First-principles data

DFT-r2SCAN predicts that Rh3Mn3CeAs4 in P-6m2, No. 187 has a net magnetic moment of 0.00 μB per atom.